Formula; Space group; Case; Method; Remark; Formation energy [eV]
CdHfO3; Cm; neutral H interstitial defect (H_i), 30-atom cell, μ_i = μ_i(pure element); MACE-MPA-0 (machine-learned potential); -; 0.3
ordered LiTa0.5Nb0.5O3; R3; neutral Ta monovacancy (V_Ta), 40-atom cell, μ_i = μ_i(pure element); PW91; doubtful: it includes the strain energy of another functional's geometry; 16.4
TiNb2MoN4; P-3m1; neutral Nb on the Mo site (Nb_Mo), 32-atom cell, μ_i = μ_i(pure element); PBEsol; -; -1.3
Ba2OS; R-3m; neutral O vacancy, 28-atom cell, from the pure elements; optB88-vdW; doubtful: it includes the strain energy of another functional's geometry; 6.8